CoFe2Mn (Immm, no. 71) was studied in MACE-MPA-0 (machine-learned potential), where its lowest zone-center optical phonon frequency (negative if imaginary) equals 132.4 cm⁻¹.
Within r2SCAN, half-Heusler TiPtSn (F-43m) is found to have a lowest zone-center optical phonon frequency (negative if imaginary) of 182.3 cm⁻¹, a mean high-frequency relative permittivity of 18.25, a direction-averaged n(0) of 4.272 and a birefringence (n_e − n_o) of 0.000.
Within PBEsol, Mg2CaSb2 (P-3m1, no. 164) ((10-10) in-plane biaxial strain of -1.2%) is found to have a lowest zone-center optical phonon frequency (negative if imaginary) of 79.45 cm⁻¹.
NbTiGe2Si2 (C2, no. 5) was studied in PET-OMat-S (machine-learned potential), where its lowest zone-center optical phonon frequency (negative if imaginary) equals 131.2 cm⁻¹.
manganese selenide (MnSe) (P63/mmc, no. 194) was studied in PET-OMat-S (machine-learned potential), where its lowest zone-center optical phonon frequency (negative if imaginary) equals 128.0 cm⁻¹.
AlScAg2O4 (P-6m2, no. 187) was studied in MACE-MPA-0+D3(BJ) (machine-learned potential), where its lowest zone-center optical phonon frequency (negative if imaginary) equals 28.18 cm⁻¹.
rutile tin dioxide (P42/mnm, no. 136) ([001] axis strained uniaxially by +1.5%) was studied in MACE-MPA-0 (machine-learned potential), where its lowest zone-center optical phonon frequency (negative if imaginary) equals 114.6 cm⁻¹.
Within PBEsol, ordered KTa0.5Nb0.5O3 (P4/mmm, no. 123) ((110) in-plane biaxial strain of -0.5%) is found to have a lowest zone-center optical phonon frequency (negative if imaginary) of -162.8 cm⁻¹.